Compound	Case	Method	Remark	Vertical level above valence band of orthorhombic Hf0.5Zr0.5O2 (charge 0 to +1) [eV]	Franck-Condon shift in the final state of the 0 → +1 charge transition [eV]	ΔQ (+1/0) [amu^½ Å]
interstitial H near the interface of orthorhombic Hf0.5Zr0.5O2(100) on amorphous SiO2	4.0 Å into the orthorhombic Hf0.5Zr0.5O2 from interface 2, bonded to 1 O at charge +1, bonded to 2 Hf + 1 Zr at charge -1	HSE06 hybrid DFT	one site in one model; a metastable level; the H stays a proton, with its electrons on the stack's own atoms; this method missed its lab check	3.82	1.14	2.7